Relaxed structures from a DFT study of the reaction Ge-H* + Ta(NMe2)5 → Ge-Ta(NMe2)4* + HNMe2 (ligand exchange on a hydrogen-ended surface) on Ge(100)-(2×1), with one H on each dimer atom

They can include metastable forms and reference structures, such as a clean host or a free molecule. Learned potentials proposed many of the starting structures, and made any amorphous part.

A slab (C10Ge56H54N5Ta), relaxed in r2SCAN+rVV10 with the first 32 atoms held:
126
Lattice="11.3135 0 0 0 11.3135 0 0 0 30" pbc="T T F"
H 3.677 0.849 6.007
H 9.331 0.846 6
H 4.808 1.98 6.007
H 10.467 1.982 6
H 0.846 3.674 6
H 6.505 3.677 6.007
H 1.982 4.811 6
H 7.637 4.808 6.007
H 3.674 6.503 6
H 9.334 6.505 6.007
H 4.811 7.639 6
H 10.465 7.637 6.007
H 0.849 9.334 6.007
H 6.503 9.331 6
H 1.98 10.465 6.007
H 7.639 10.467 6
Ge 2.828 0 6.937
Ge 8.485 0 6.937
Ge 0 2.828 6.937
Ge 5.657 2.828 6.937
Ge 2.828 5.657 6.937
Ge 8.485 5.657 6.937
Ge 0 8.485 6.937
Ge 5.657 8.485 6.937
Ge 1.414 1.414 8.352
Ge 7.071 1.414 8.352
Ge 4.243 4.243 8.352
Ge 9.899 4.243 8.352
Ge 1.414 7.071 8.352
Ge 7.071 7.071 8.352
Ge 4.243 9.899 8.352
Ge 9.899 9.899 8.352
Ge 11.29 0.021 9.757
Ge 8.506 2.807 9.758
Ge 2.806 2.851 9.756
Ge 0.018 5.639 9.759
Ge 5.634 5.681 9.757
Ge 2.85 8.464 9.759
Ge 8.464 8.506 9.76
Ge 5.684 11.286 9.756
Ge 4.247 1.41 11.072
Ge 7.072 4.248 11.082
Ge 9.897 7.074 11.093
Ge 1.409 9.897 11.084
Ge 1.412 4.247 11.247
Ge 9.893 1.407 11.252
Ge 4.248 7.077 11.254
Ge 7.073 9.894 11.26
Ge 5.661 2.822 12.431
Ge 2.834 11.31 12.432
Ge 8.477 5.664 12.455
Ge 11.309 8.491 12.459
Ge 11.307 2.829 12.695
Ge 2.828 5.665 12.702
Ge 5.663 8.484 12.729
Ge 8.485 11.303 12.725
Ge 1.494 1.336 13.967
Ge 6.986 1.494 13.999
Ge 4.322 4.161 13.971
Ge 9.816 4.318 13.99
Ge 7.158 6.99 14.038
Ge 1.339 7.156 14.004
Ge 9.978 9.811 14.036
Ge 4.158 9.985 14.004
Ge 5.099 0.559 15.24
Ge 3.339 2.316 15.229
Ge 0.547 10.801 15.249
Ge 7.958 3.35 15.255
Ge 6.179 5.099 15.25
Ge 10.801 6.163 15.253
Ge 9.035 7.934 15.306
Ge 2.299 9.023 15.269
H 5.439 0.216 16.696
H 2.961 2.692 16.673
H 8.338 2.974 16.697
H 5.762 5.419 16.695
H 11.217 5.736 16.67
H 2.677 8.658 16.714
H 0.206 11.238 16.683
H 8.68 8.292 16.769
H 5.76 9.003 16.889
H 8.998 0.061 17.042
H 6.463 7.466 17.419
H 7.427 10.613 17.357
H 8.22 5.411 17.74
C 5.864 8.315 17.748
H 10.753 9.291 17.742
C 8.225 11.198 17.81
H 0.292 7.743 17.898
H 4.849 7.953 17.979
H 7.823 0.873 18.081
H 9.712 6.133 18.367
C 11.229 8.617 18.454
H 5.445 10.796 18.618
H 10.661 0.146 18.727
C 8.752 5.713 18.658
N 6.471 8.951 18.887
H 0.801 9.127 18.868
H 6.16 5.683 18.951
N 8.771 10.512 18.959
H 8.928 4.79 19.232
N 7.984 6.672 19.418
C 5.639 10.029 19.383
N 10.302 8.234 19.489
C 9.894 11.266 19.491
Ta 8.32 8.664 19.692
H 4.66 9.644 19.706
C 6.717 6.078 19.813
H 9.555 0.934 19.857
H 0.014 6.423 19.925
H 6.105 10.525 20.235
H 6.084 6.807 20.32
H 10.366 10.734 20.318
C 10.936 7.324 20.423
H 6.89 5.233 20.496
H 0.472 7.811 20.924
H 10.234 6.997 21.191
N 8.059 8.941 21.636
H 8.132 11.042 21.551
H 7.939 6.898 22.118
C 8.007 10.242 22.28
C 7.902 7.872 22.605
H 7.044 10.389 22.789
H 8.798 10.338 23.036
H 6.941 7.956 23.131
H 8.698 7.908 23.362

A slab (C10Ge56H54N5Ta), relaxed in r2SCAN+rVV10 with the first 32 atoms held:
126
Lattice="11.3135 0 0 0 11.3135 0 0 0 30" pbc="T T F"
H 3.677 0.849 6.007
H 9.331 0.846 6
H 4.808 1.98 6.007
H 10.467 1.982 6
H 0.846 3.674 6
H 6.505 3.677 6.007
H 1.982 4.811 6
H 7.637 4.808 6.007
H 3.674 6.503 6
H 9.334 6.505 6.007
H 4.811 7.639 6
H 10.465 7.637 6.007
H 0.849 9.334 6.007
H 6.503 9.331 6
H 1.98 10.465 6.007
H 7.639 10.467 6
Ge 2.828 0 6.937
Ge 8.485 0 6.937
Ge 0 2.828 6.937
Ge 5.657 2.828 6.937
Ge 2.828 5.657 6.937
Ge 8.485 5.657 6.937
Ge 0 8.485 6.937
Ge 5.657 8.485 6.937
Ge 1.414 1.414 8.352
Ge 7.071 1.414 8.352
Ge 4.243 4.243 8.352
Ge 9.899 4.243 8.352
Ge 1.414 7.071 8.352
Ge 7.071 7.071 8.352
Ge 4.243 9.899 8.352
Ge 9.899 9.899 8.352
Ge 11.289 0.023 9.757
Ge 8.506 2.808 9.759
Ge 2.805 2.851 9.756
Ge 0.017 5.639 9.759
Ge 5.636 5.679 9.757
Ge 2.85 8.463 9.758
Ge 8.465 8.505 9.76
Ge 5.685 11.285 9.755
Ge 4.248 1.409 11.069
Ge 7.074 4.249 11.087
Ge 9.895 7.072 11.097
Ge 1.409 9.897 11.081
Ge 1.409 4.246 11.248
Ge 9.895 1.412 11.254
Ge 4.248 7.074 11.253
Ge 7.076 9.895 11.259
Ge 5.66 2.821 12.429
Ge 2.834 11.31 12.426
Ge 8.477 5.664 12.467
Ge 11.309 8.492 12.456
Ge 11.306 2.833 12.707
Ge 2.826 5.661 12.699
Ge 5.665 8.482 12.723
Ge 8.488 11.309 12.723
Ge 1.501 1.335 13.968
Ge 6.986 1.496 13.999
Ge 4.321 4.157 13.968
Ge 9.81 4.321 14.014
Ge 7.153 6.994 14.045
Ge 1.338 7.155 13.998
Ge 9.983 9.819 14.032
Ge 4.16 9.981 13.992
Ge 5.106 0.544 15.237
Ge 3.348 2.308 15.233
Ge 0.559 10.797 15.247
Ge 7.942 3.351 15.272
Ge 6.163 5.106 15.255
Ge 10.797 6.18 15.261
Ge 9.031 7.954 15.306
Ge 2.307 9.016 15.259
H 5.454 0.18 16.687
H 2.97 2.686 16.676
H 8.306 2.959 16.714
H 5.705 5.436 16.684
H 11.205 5.778 16.689
H 2.689 8.641 16.702
H 0.248 11.233 16.685
H 8.689 8.334 16.764
H 8.629 11.261 17.17
H 5.621 7.9 17.366
H 8.724 5.602 17.517
H 6.493 9.44 17.474
H 7.229 6.435 17.969
C 5.851 8.754 18.027
H 10.012 10.555 18.022
H 10.919 7.639 18.115
H 0.44 9.203 18.111
H 4.892 9.259 18.224
C 9.105 11.137 18.16
H 6.612 0.337 18.336
C 8.076 5.883 18.366
H 9.382 0.833 18.5
H 7.71 4.939 18.798
C 0.068 8.389 18.756
H 10.545 5.512 19.001
N 8.214 10.485 19.094
H 0.958 7.94 19.227
C 7.044 0.009 19.292
H 5.42 6.492 19.34
N 8.798 6.672 19.339
N 6.489 8.328 19.251
N 10.443 8.873 19.738
H 7.315 0.921 19.845
C 9.922 5.888 19.826
H 6.267 10.795 19.843
Ta 8.418 8.608 19.863
H 0.051 10.78 19.917
C 5.641 7.38 19.952
H 4.675 7.841 20.208
H 9.561 5.008 20.378
H 10.559 6.478 20.484
C 11.056 9.922 20.535
H 6.115 7.043 20.875
H 0.646 9.546 21.038
H 10.367 10.288 21.296
N 8.168 8.681 21.822
H 6.897 10.355 21.81
H 9.395 7.02 22.215
C 7.342 9.65 22.511
C 8.796 7.758 22.745
H 6.529 9.156 23.061
H 7.933 10.224 23.238
H 8.042 7.221 23.338
H 9.453 8.29 23.448

A slab (C10Ge56H54N5Ta), relaxed in r2SCAN+rVV10 with the first 32 atoms held:
126
Lattice="11.3135 0 0 0 11.3135 0 0 0 30" pbc="T T F"
H 3.677 0.849 6.007
H 9.331 0.846 6
H 4.808 1.98 6.007
H 10.467 1.982 6
H 0.846 3.674 6
H 6.505 3.677 6.007
H 1.982 4.811 6
H 7.637 4.808 6.007
H 3.674 6.503 6
H 9.334 6.505 6.007
H 4.811 7.639 6
H 10.465 7.637 6.007
H 0.849 9.334 6.007
H 6.503 9.331 6
H 1.98 10.465 6.007
H 7.639 10.467 6
Ge 2.828 0 6.937
Ge 8.485 0 6.937
Ge 0 2.828 6.937
Ge 5.657 2.828 6.937
Ge 2.828 5.657 6.937
Ge 8.485 5.657 6.937
Ge 0 8.485 6.937
Ge 5.657 8.485 6.937
Ge 1.414 1.414 8.352
Ge 7.071 1.414 8.352
Ge 4.243 4.243 8.352
Ge 9.899 4.243 8.352
Ge 1.414 7.071 8.352
Ge 7.071 7.071 8.352
Ge 4.243 9.899 8.352
Ge 9.899 9.899 8.352
Ge 11.292 0.021 9.757
Ge 8.507 2.804 9.756
Ge 2.805 2.851 9.758
Ge 0.019 5.639 9.758
Ge 5.635 5.68 9.757
Ge 2.851 8.463 9.758
Ge 8.464 8.506 9.761
Ge 5.682 11.288 9.756
Ge 4.245 1.411 11.075
Ge 7.072 4.243 11.078
Ge 9.899 7.073 11.092
Ge 1.414 9.898 11.084
Ge 1.411 4.248 11.25
Ge 9.895 1.408 11.252
Ge 4.247 7.077 11.253
Ge 7.071 9.897 11.258
Ge 5.658 2.826 12.432
Ge 8.48 5.654 12.448
Ge 2.836 11.309 12.438
Ge -0.001 8.492 12.455
Ge 11.308 2.829 12.7
Ge 2.829 5.666 12.705
Ge 5.659 8.485 12.726
Ge 8.485 11.307 12.722
Ge 1.497 1.337 13.974
Ge 6.983 1.496 13.996
Ge 4.323 4.162 13.979
Ge 9.814 4.316 14
Ge 7.161 6.989 14.015
Ge 1.34 7.161 14.005
Ge 9.977 9.811 14.025
Ge 4.159 9.986 14.014
Ge 3.347 2.311 15.238
Ge 10.795 6.175 15.247
Ge 5.112 0.554 15.255
Ge 7.946 3.353 15.261
Ge 6.176 5.119 15.251
Ge 9.028 7.935 15.285
Ge 2.292 9.029 15.276
Ge 0.533 10.809 15.254
H 5.474 0.221 16.71
H 2.965 2.692 16.68
H 8.318 2.955 16.702
H 5.747 5.477 16.685
H 11.185 5.775 16.683
H 8.682 8.253 16.747
H 2.672 8.654 16.72
H 0.173 11.249 16.683
H 6.485 8.919 16.937
H 8.161 10.55 17.047
H 8.749 5.415 17.684
H 10.938 9.332 17.729
C 6.358 8.991 18.031
H 7.333 6.374 18.143
C 8.107 10.565 18.149
H 10.669 7.644 18.193
H 5.61 9.779 18.203
H 7.424 0.073 18.413
H 5.947 8.05 18.394
C 8.105 5.708 18.528
H 9.095 10.801 18.536
C 11.028 8.608 18.555
N 7.631 9.293 18.662
H 0.787 8.515 18.782
H 7.615 4.796 18.9
H 10.634 5.235 19.283
N 8.874 6.357 19.566
H 10.966 11.027 19.568
N 10.289 9.028 19.73
C 9.933 5.515 20.082
Ta 8.479 8.189 20.171
C 10.898 10.209 20.301
H 4.557 8.487 20.443
H 9.527 4.587 20.507
H 5.742 9.809 20.472
H 0.613 10.007 20.636
N 6.558 7.908 20.819
H 10.493 6.029 20.862
C 5.473 8.857 20.929
H 5.295 6.259 21.189
H 10.321 10.566 21.155
H 7.023 5.957 21.462
C 6.232 6.702 21.56
H 11.057 7.979 21.828
H 5.211 9.049 21.981
N 9.019 8.437 22.117
H 6.09 6.904 22.632
C 10.371 8.263 22.623
H 7.151 9.027 22.887
H 10.755 9.181 23.093
C 8.178 8.886 23.211
H 10.386 7.481 23.395
H 8.541 9.84 23.622
H 8.187 8.163 24.04

A slab (C8Ge56H47N4Ta), relaxed in r2SCAN+rVV10 with the first 32 atoms held:
116
Lattice="11.3135 0 0 0 11.3135 0 0 0 30" pbc="T T F"
H 3.677 0.849 6.007
H 9.331 0.846 6
H 4.808 1.98 6.007
H 10.467 1.982 6
H 0.846 3.674 6
H 6.505 3.677 6.007
H 1.982 4.811 6
H 7.637 4.808 6.007
H 3.674 6.503 6
H 9.334 6.505 6.007
H 4.811 7.639 6
H 10.465 7.637 6.007
H 0.849 9.334 6.007
H 6.503 9.331 6
H 1.98 10.465 6.007
H 7.639 10.467 6
Ge 2.828 0 6.937
Ge 8.485 0 6.937
Ge 0 2.828 6.937
Ge 5.657 2.828 6.937
Ge 2.828 5.657 6.937
Ge 8.485 5.657 6.937
Ge 0 8.485 6.937
Ge 5.657 8.485 6.937
Ge 1.414 1.414 8.352
Ge 7.071 1.414 8.352
Ge 4.243 4.243 8.352
Ge 9.899 4.243 8.352
Ge 1.414 7.071 8.352
Ge 7.071 7.071 8.352
Ge 4.243 9.899 8.352
Ge 9.899 9.899 8.352
Ge 11.289 0.023 9.757
Ge 2.808 2.848 9.754
Ge 8.505 2.806 9.762
Ge 0.021 5.636 9.753
Ge 5.634 5.681 9.758
Ge 2.85 8.465 9.762
Ge 8.462 8.508 9.757
Ge 5.685 11.286 9.757
Ge 4.247 1.41 11.076
Ge 7.073 4.253 11.087
Ge 9.899 7.071 11.076
Ge 1.404 9.897 11.087
Ge 1.415 4.242 11.242
Ge 9.889 1.402 11.258
Ge 4.255 7.081 11.258
Ge 7.073 9.897 11.261
Ge 5.658 2.828 12.437
Ge 8.483 5.675 12.449
Ge 11.294 8.488 12.449
Ge 2.829 11.312 12.437
Ge 11.307 2.83 12.692
Ge 2.828 5.663 12.692
Ge 5.686 8.472 12.737
Ge 8.498 11.284 12.737
Ge 1.481 1.332 13.978
Ge 6.989 1.492 13.998
Ge 4.325 4.176 13.98
Ge 9.831 4.339 13.978
Ge 1.318 7.141 13.977
Ge 4.164 9.981 13.998
Ge 7.24 7.036 14.054
Ge 9.932 9.731 14.055
Ge 5.084 0.573 15.241
Ge 3.327 2.33 15.229
Ge 7.963 3.371 15.226
Ge 6.208 5.136 15.214
Ge 10.753 6.218 15.243
Ge 2.283 9.008 15.225
Ge 0.521 10.763 15.212
Ge 8.972 7.997 15.575
H 6.304 9.106 16.315
H 7.86 10.669 16.347
H 9.242 0.438 16.529
H 5.206 7.735 16.501
H 11.289 5.684 16.592
H 5.415 0.244 16.712
H 2.962 2.694 16.683
H 8.332 3.034 16.689
H 5.837 5.419 16.685
H 2.617 8.638 16.689
H 0.24 11.138 16.683
C 5.722 8.539 17.042
C 8.439 11.238 17.073
H 7.785 0.692 17.508
H 4.957 9.204 17.463
N 6.569 7.997 18.088
N 8.983 10.376 18.107
H 10.024 5.095 18.287
H 0.511 6.858 18.347
Ta 8.454 8.496 18.385
H 10.625 0.305 18.544
H 5.296 6.38 18.527
H 8.384 5.561 18.743
N 9.786 7.124 18.778
H 0.065 8.49 18.849
C 9.441 5.728 18.965
C 5.786 7.219 19.035
C 11.182 7.43 19.025
C 9.78 11.141 19.053
H 9.174 0.621 19.512
H 5.001 7.84 19.488
H 6.414 6.822 19.832
H 10.168 10.501 19.846
H 6.764 10.287 19.919
H 9.638 5.402 19.996
H 0.153 7.187 20.058
N 8.168 8.779 20.365
C 7.204 9.783 20.782
H 9.465 7.371 21.215
H 6.389 9.333 21.364
H 7.676 10.546 21.417
C 8.742 8.125 21.517
H 7.967 7.635 22.126
H 9.251 8.847 22.174

A slab (C8Ge56H47N4Ta), relaxed in r2SCAN+rVV10 with the first 32 atoms held:
116
Lattice="11.3135 0 0 0 11.3135 0 0 0 30" pbc="T T F"
H 3.677 0.849 6.007
H 9.331 0.846 6
H 4.808 1.98 6.007
H 10.467 1.982 6
H 0.846 3.674 6
H 6.505 3.677 6.007
H 1.982 4.811 6
H 7.637 4.808 6.007
H 3.674 6.503 6
H 9.334 6.505 6.007
H 4.811 7.639 6
H 10.465 7.637 6.007
H 0.849 9.334 6.007
H 6.503 9.331 6
H 1.98 10.465 6.007
H 7.639 10.467 6
Ge 2.828 0 6.937
Ge 8.485 0 6.937
Ge 0 2.828 6.937
Ge 5.657 2.828 6.937
Ge 2.828 5.657 6.937
Ge 8.485 5.657 6.937
Ge 0 8.485 6.937
Ge 5.657 8.485 6.937
Ge 1.414 1.414 8.352
Ge 7.071 1.414 8.352
Ge 4.243 4.243 8.352
Ge 9.899 4.243 8.352
Ge 1.414 7.071 8.352
Ge 7.071 7.071 8.352
Ge 4.243 9.899 8.352
Ge 9.899 9.899 8.352
Ge 2.803 2.853 9.749
Ge 11.285 0.021 9.752
Ge 8.504 2.804 9.766
Ge 0.016 5.64 9.756
Ge 5.64 5.681 9.753
Ge 2.853 8.466 9.764
Ge 8.466 8.505 9.761
Ge 5.687 11.284 9.76
Ge 4.242 1.416 11.064
Ge 7.079 4.261 11.09
Ge 9.898 7.071 11.094
Ge 1.393 9.894 11.082
Ge 1.408 4.243 11.239
Ge 9.879 1.382 11.258
Ge 4.277 7.09 11.253
Ge 7.082 9.895 11.268
Ge 2.815 0.007 12.412
Ge 5.654 2.834 12.42
Ge 8.481 5.678 12.476
Ge 11.289 8.496 12.466
Ge 11.29 2.814 12.674
Ge 2.841 5.675 12.661
Ge 5.711 8.474 12.756
Ge 8.498 11.266 12.769
Ge 4.323 4.195 13.949
Ge 1.462 1.329 13.959
Ge 6.969 1.497 13.989
Ge 9.822 4.302 13.981
Ge 1.351 7.145 13.954
Ge 4.16 9.999 13.962
Ge 7.268 7.042 14.117
Ge 9.937 9.706 14.12
Ge 5.026 0.615 15.196
Ge 3.289 2.369 15.183
Ge 7.934 3.361 15.241
Ge 6.178 5.149 15.228
Ge 10.836 6.143 15.208
Ge 2.315 9.014 15.213
Ge 0.528 10.774 15.24
Ge 9.077 7.9 15.654
H 5.677 9.141 16.43
H 7.579 10.946 16.419
H 0.107 5.612 16.538
H 2.937 2.722 16.643
H 2.754 8.624 16.643
H 5.264 0.331 16.685
H 8.292 2.943 16.687
H 5.73 5.466 16.67
H 0.225 11.185 16.701
C 5.862 9.061 17.509
C 7.65 10.766 17.499
H 0.127 7.589 17.649
H 5.672 8.022 17.795
N 7.221 9.423 17.828
H 8.697 10.907 17.781
H 9.34 4.552 17.931
H 0.866 9.165 17.904
H 7.045 0.212 18.009
H 5.132 9.7 18.021
C 0.284 8.374 18.389
H 6.876 4.712 18.538
H 10.383 5.867 18.466
Ta 8.547 8.178 18.506
C 9.459 5.333 18.69
N 8.321 6.233 18.706
N 10.34 8.907 18.88
H 6.264 6.254 19.148
C 7.116 5.575 19.168
H 0.888 7.964 19.211
H 11.055 10.865 19.177
H 9.575 4.846 19.669
C 10.562 10.059 19.737
H 6.512 10.094 20.024
H 9.621 10.439 20.135
H 7.247 5.221 20.201
N 7.841 8.513 20.372
H 11.212 9.795 20.582
C 6.953 9.547 20.855
H 9.037 6.959 21.14
C 8.398 7.771 21.489
H 6.142 9.119 21.461
H 7.483 10.267 21.498
H 7.604 7.339 22.115
H 9.003 8.422 22.136

A slab (C8Ge56H47N4Ta), relaxed in r2SCAN+rVV10 with the first 32 atoms held:
116
Lattice="11.3135 0 0 0 11.3135 0 0 0 30" pbc="T T F"
H 3.677 0.849 6.007
H 9.331 0.846 6
H 4.808 1.98 6.007
H 10.467 1.982 6
H 0.846 3.674 6
H 6.505 3.677 6.007
H 1.982 4.811 6
H 7.637 4.808 6.007
H 3.674 6.503 6
H 9.334 6.505 6.007
H 4.811 7.639 6
H 10.465 7.637 6.007
H 0.849 9.334 6.007
H 6.503 9.331 6
H 1.98 10.465 6.007
H 7.639 10.467 6
Ge 2.828 0 6.937
Ge 8.485 0 6.937
Ge 0 2.828 6.937
Ge 5.657 2.828 6.937
Ge 2.828 5.657 6.937
Ge 8.485 5.657 6.937
Ge 0 8.485 6.937
Ge 5.657 8.485 6.937
Ge 1.414 1.414 8.352
Ge 7.071 1.414 8.352
Ge 4.243 4.243 8.352
Ge 9.899 4.243 8.352
Ge 1.414 7.071 8.352
Ge 7.071 7.071 8.352
Ge 4.243 9.899 8.352
Ge 9.899 9.899 8.352
Ge 5.691 11.277 9.749
Ge 11.291 0.025 9.759
Ge 8.505 2.81 9.765
Ge 2.803 2.852 9.75
Ge 0.016 5.641 9.753
Ge 5.635 5.682 9.761
Ge 2.847 8.465 9.766
Ge 8.463 8.503 9.757
Ge 4.25 1.406 11.048
Ge 7.081 4.263 11.096
Ge 9.896 7.07 11.089
Ge 1.396 9.893 11.094
Ge 1.408 4.249 11.238
Ge 9.896 1.411 11.26
Ge 4.252 7.078 11.263
Ge 7.073 9.887 11.258
Ge 5.654 2.821 12.407
Ge 2.845 11.311 12.414
Ge 8.492 5.676 12.483
Ge 11.279 8.491 12.468
Ge 11.308 2.849 12.702
Ge 2.813 5.665 12.696
Ge 5.689 8.461 12.743
Ge 8.501 11.281 12.718
Ge 1.506 1.341 13.942
Ge 4.312 4.151 13.949
Ge 6.992 1.484 13.952
Ge 9.843 4.353 14.033
Ge 1.306 7.145 13.997
Ge 4.168 9.977 13.983
Ge 7.239 7.038 14.09
Ge 9.908 9.746 14.076
Ge 5.124 0.55 15.218
Ge 3.35 2.303 15.227
Ge 7.949 3.338 15.213
Ge 6.181 5.097 15.192
Ge 2.282 9.025 15.216
Ge 0.529 10.789 15.162
Ge 10.741 6.265 15.302
Ge 8.941 8.054 15.646
H 0.289 11.242 16.61
H 5.531 0.207 16.666
H 2.972 2.681 16.676
H 8.263 2.94 16.674
H 5.744 5.323 16.657
H 11.287 5.772 16.666
H 6.229 7.546 16.677
H 2.613 8.685 16.687
H 5.142 8.936 16.653
H 9.699 0.635 17.188
C 5.685 8.243 17.308
H 8.063 0.007 17.41
H 9.207 5.093 17.578
H 7.663 5.949 17.672
C 9.011 0.196 17.917
H 4.943 7.68 17.89
C 8.548 5.662 18.244
N 6.591 8.973 18.171
Ta 8.496 8.635 18.537
N 9.561 10.273 18.461
H 5.118 10.438 18.452
H 0.296 10.768 18.46
H 8.847 0.935 18.714
N 9.225 6.825 18.782
H 11.144 5.977 18.92
C 5.859 9.887 19.04
H 8.221 4.991 19.052
C 10.822 10.461 19.153
H 6.519 10.619 19.506
C 10.398 6.471 19.553
H 11.134 9.535 19.638
H 5.332 9.342 19.835
H 10.729 11.237 19.925
H 10.852 7.356 19.999
H 10.133 5.781 20.366
N 8.361 8.81 20.551
H 8.635 10.895 20.681
H 7.931 6.776 20.885
C 8.378 10.045 21.311
C 7.965 7.72 21.426
H 7.396 10.248 21.763
H 6.97 7.9 21.858
H 9.103 9.991 22.135
H 8.665 7.615 22.267

A slab (C8Ge56H47N4Ta), relaxed in r2SCAN+rVV10 with the first 32 atoms held:
116
Lattice="11.3135 0 0 0 11.3135 0 0 0 30" pbc="T T F"
H 3.677 0.848 6.007
H 9.331 0.846 6
H 4.808 1.98 6.007
H 10.467 1.982 6
H 0.846 3.674 6
H 6.505 3.677 6.007
H 1.982 4.811 6
H 7.637 4.808 6.007
H 3.674 6.503 6
H 9.334 6.505 6.007
H 4.811 7.639 6
H 10.465 7.637 6.007
H 0.848 9.334 6.007
H 6.503 9.331 6
H 1.98 10.465 6.007
H 7.639 10.467 6
Ge 2.828 0 6.937
Ge 8.485 0 6.937
Ge 0 2.828 6.937
Ge 5.657 2.828 6.937
Ge 2.828 5.657 6.937
Ge 8.485 5.657 6.937
Ge 0 8.485 6.937
Ge 5.657 8.485 6.937
Ge 1.414 1.414 8.352
Ge 7.071 1.414 8.352
Ge 4.243 4.243 8.352
Ge 9.899 4.243 8.352
Ge 1.414 7.071 8.352
Ge 7.071 7.071 8.352
Ge 4.243 9.899 8.352
Ge 9.899 9.899 8.352
Ge 11.289 0.022 9.758
Ge 2.808 2.849 9.754
Ge 8.504 2.808 9.763
Ge 0.02 5.636 9.753
Ge 5.633 5.681 9.758
Ge 2.851 8.465 9.762
Ge 8.462 8.509 9.758
Ge 5.685 11.285 9.757
Ge 4.246 1.41 11.075
Ge 7.073 4.255 11.089
Ge 9.899 7.071 11.078
Ge 1.405 9.896 11.087
Ge 1.414 4.242 11.242
Ge 9.888 1.403 11.258
Ge 4.254 7.081 11.259
Ge 7.075 9.899 11.261
Ge 2.828 0 12.436
Ge 5.658 2.827 12.435
Ge 8.479 5.682 12.452
Ge 11.3 8.483 12.45
Ge 11.305 2.829 12.693
Ge 2.825 5.663 12.693
Ge 5.687 8.474 12.735
Ge 8.5 11.285 12.738
Ge 1.48 1.331 13.981
Ge 6.988 1.494 13.999
Ge 4.324 4.174 13.975
Ge 9.827 4.341 13.975
Ge 1.318 7.136 13.986
Ge 4.166 9.982 13.992
Ge 7.237 7.045 14.063
Ge 9.939 9.729 14.051
Ge 5.082 0.569 15.24
Ge 3.327 2.329 15.228
Ge 7.959 3.379 15.224
Ge 6.202 5.139 15.21
Ge 10.746 6.214 15.247
Ge 2.293 9.007 15.225
Ge 0.524 10.76 15.216
Ge 8.977 8.004 15.578
H 7.883 10.658 16.237
H 9.217 0.488 16.421
H 6.286 9.145 16.503
H 11.268 5.672 16.599
H 5.404 0.229 16.71
H 2.963 2.696 16.682
H 8.331 3.052 16.688
H 5.817 5.414 16.678
H 5.274 7.707 16.652
H 2.65 8.646 16.686
H 0.237 11.129 16.687
C 8.421 11.272 16.96
C 5.768 8.506 17.219
H 7.729 0.71 17.358
H 4.989 9.105 17.709
N 8.975 10.462 18.027
H 0.705 7.179 18.093
N 6.691 7.954 18.196
Ta 8.553 8.57 18.394
H 0.19 8.834 18.424
H 10.504 0.524 18.456
H 10.411 5.312 18.55
H 5.546 6.237 18.608
N 10.042 7.366 18.778
C 0.113 7.801 18.772
C 9.708 11.289 18.973
C 6.008 7.08 19.133
H 8.802 5.715 19.157
C 9.858 5.993 19.204
H 9.044 0.712 19.444
H 5.212 7.627 19.658
H 0.556 7.732 19.775
H 10.164 10.685 19.758
H 6.7 6.69 19.879
H 6.5 9.923 19.993
H 10.211 5.846 20.234
N 8.289 8.877 20.375
C 7.175 9.698 20.82
H 9.994 7.955 21.174
H 7.526 10.651 21.24
C 9.161 8.579 21.488
H 6.598 9.19 21.606
H 9.574 9.498 21.934
H 8.618 8.057 22.29
